{"formula": "interstitial Sn atom in amorphous SiOC with 9% C and no H", "case": "Fermi level at mid-gap", "xc": "r2SCAN+rVV10 on r2SCAN geometries", "remark": "not checked against measurements; the glass is a bond-switching model; no lower charge was tried", "ground-state charge state [e]": 0.00}
{"formula": "ZnO (zinc oxide)", "sg": "P6₃mc, no. 186", "case": "As substituting for O at an undissociated basal screw dislocation, Burgers vector 1/3⟨11-20⟩, line along ⟨11-20⟩, core structure: shuffle set, in the middle of a six-membered ring, one defect per 12.9 Å of line", "xc": "HSE06 on r2SCAN geometries", "remark": "not checked against measurements", "thermodynamically stable defect charge state at the core, midgap Fermi level [e]": 3, "ground-state charge of the defect in bulk material away from the dislocation, EF at the middle of the band gap [e]": 1, "ε(+3/+1) − E_VBM,bulk at the core [eV]": 1.60, "ε(+1/-1) − E_VBM,bulk at the core [eV]": 2.23, "(+3/+1) transition level above the bulk valence band maximum for the defect in bulk material [eV]": 1.25, "(+1/0) transition level above the bulk valence band maximum for the defect in bulk material [eV]": 1.32}
{"formula": "Ge", "sg": "Fd3̄m, no. 227", "case": "interstitial nickel atom at a 90° Shockley partial dislocation, Burgers vector 1/6⟨112⟩, line along ⟨110⟩, glide plane (111), core structure: glide set, with the double-period reconstruction, one defect per 16.1 Å of line", "xc": "HSE06 on r2SCAN geometries", "remark": "not checked against measurements; an electronic state is unsure", "thermodynamically stable defect charge state at the core, midgap Fermi level [e]": 0.00, "ground-state charge of the defect in bulk material away from the dislocation, EF at the middle of the band gap [e]": 0.00}
{"formula": "interstitial Li in amorphous HfSiO₄", "case": "Fermi level at mid-gap", "xc": "DD-PBE0 on r2SCAN geometries", "remark": "not checked against measurements; a learned potential made the glass", "ground-state charge state [e]": 1}
{"formula": "InP (indium phosphide)", "sg": "F4̄3m, no. 216", "case": "As_In at the P core of the 90° Shockley partial dislocation, Burgers vector 1/6⟨112⟩, line along ⟨110⟩, glide plane (111), core structure: glide set, with the double-period reconstruction, one defect per 16.7 Å of line", "xc": "HSE06 on r2SCAN geometries", "remark": "not checked against measurements", "thermodynamically stable defect charge state at the core, midgap Fermi level [e]": 0.00, "ground-state charge of the defect in bulk material away from the dislocation, EF at the middle of the band gap [e]": 1, "ε(0/-2) − E_VBM,bulk at the core [eV]": 1.07, "(+2/+1) transition level above the bulk valence band maximum for the defect in bulk material [eV]": 0.63, "(+1/0) transition level above the bulk valence band maximum for the defect in bulk material [eV]": 0.91}
{"formula": "Ni interstitial in a-SiOCN with 11% H", "case": "Fermi level at mid-gap", "xc": "r2SCAN meta-GGA", "remark": "not checked against measurements; the glass is a bond-switching model", "ground-state charge state [e]": 0.00}
{"formula": "AlSb (aluminum antimonide)", "sg": "F4̄3m, no. 216", "case": "Ge_Al at the Al core of the 90° Shockley partial dislocation, Burgers vector 1/6⟨112⟩, line along ⟨110⟩, glide plane (111), core structure: glide set, with the double-period reconstruction, one defect per 17.5 Å of line", "xc": "HSE06 on r2SCAN geometries", "remark": "not checked against measurements", "thermodynamically stable defect charge state at the core, midgap Fermi level [e]": 1, "ground-state charge of the defect in bulk material away from the dislocation, EF at the middle of the band gap [e]": 1, "(+1/0) transition level above the bulk valence band maximum for the defect in bulk material [eV]": 1.18, "(0/-1) transition level above the bulk valence band maximum for the defect in bulk material [eV]": 1.50}
{"formula": "Si", "sg": "Fd3̄m, no. 227", "case": "La_i at the core of the undissociated 60° dislocation, Burgers vector 1/2⟨110⟩, line along ⟨110⟩, glide plane (111), core structure: glide set, with a 5/7 ring and its core atoms paired along the line, one defect per 15.4 Å of line", "xc": "HSE06 on r2SCAN geometries", "remark": "not checked against measurements", "thermodynamically stable defect charge state at the core, midgap Fermi level [e]": 1, "ground-state charge of the defect in bulk material away from the dislocation, EF at the middle of the band gap [e]": 1, "ε(+2/+1) − E_VBM,bulk at the core [eV]": 0.39, "(+3/+1) transition level above the bulk valence band maximum for the defect in bulk material [eV]": 0.13, "(+1/0) transition level above the bulk valence band maximum for the defect in bulk material [eV]": 0.67, "(0/-1) transition level above the bulk valence band maximum for the defect in bulk material [eV]": 1.00}
{"formula": "GaP (gallium phosphide)", "sg": "F4̄3m, no. 216", "case": "hydrogen interstitial at the Ga-core Lomer edge dislocation, Burgers vector 1/2⟨110⟩, line along ⟨110⟩, glide plane (001), core structure: 5/7 ring, one defect per 15.4 Å of line", "xc": "HSE06 on r2SCAN geometries", "remark": "not checked against measurements; the crystal between the cell's cores is strongly sheared", "thermodynamically stable defect charge state at the core, midgap Fermi level [e]": 1, "ground-state charge of the defect in bulk material away from the dislocation, EF at the middle of the band gap [e]": 1, "(+1/-1) transition level above the bulk valence band maximum for the defect in bulk material [eV]": 1.30}
{"formula": "one additional In atom in an amorphous SiOₓ network with x = 1.75", "case": "Fermi level at mid-gap", "xc": "HSE06 on r2SCAN geometries", "remark": "not checked against measurements; the glass is a bond-switching model", "ground-state charge state [e]": 1}
{"formula": "GaN (gallium nitride)", "sg": "P6₃mc, no. 186", "case": "interstitial Na at the core of the pure screw threading dislocation with b = [0001], Burgers vector [0001], line along [0001], lowest core structure found, one defect per 10.4 Å of line", "xc": "HSE06 on r2SCAN geometries", "remark": "not checked against measurements", "thermodynamically stable defect charge state at the core, midgap Fermi level [e]": 1, "ground-state charge of the defect in bulk material away from the dislocation, EF at the middle of the band gap [e]": 1, "ε(+1/-1) − E_VBM,bulk at the core [eV]": 2.18}
{"formula": "an extra Mo atom in amorphous Y2Si2O7", "case": "Fermi level at mid-gap", "xc": "HSE06 on r2SCAN geometries", "remark": "not checked against measurements; a learned potential made the glass", "ground-state charge state [e]": 3}
{"formula": "AlAs (aluminum arsenide)", "sg": "F4̄3m, no. 216", "case": "Cu_Al at the As core of the 90° Shockley partial dislocation, Burgers vector 1/6⟨112⟩, line along ⟨110⟩, glide plane (111), core structure: glide set, with the double-period reconstruction, one defect per 16.1 Å of line", "xc": "HSE06 on r2SCAN geometries", "remark": "not checked against measurements", "thermodynamically stable defect charge state at the core, midgap Fermi level [e]": -2, "ground-state charge of the defect in bulk material away from the dislocation, EF at the middle of the band gap [e]": -1, "(+1/0) transition level above the bulk valence band maximum for the defect in bulk material [eV]": 0.08, "(0/-1) transition level above the bulk valence band maximum for the defect in bulk material [eV]": 0.47, "(-1/-2) transition level above the bulk valence band maximum for the defect in bulk material [eV]": 1.05}
{"formula": "Nb_i in a-SiCN:H ([H] = 39 at.%)", "case": "Fermi level at mid-gap", "xc": "r2SCAN+rVV10 on r2SCAN geometries", "remark": "not checked against measurements; the glass is a bond-switching model; no lower charge was tried", "ground-state charge state [e]": 0.00}